Simulation summary

[SevenNet-l3i5 (machine-learned potential)] HfTi3Zr8N4 (C2/m): mean atomic volume = 17.2 Å3/atom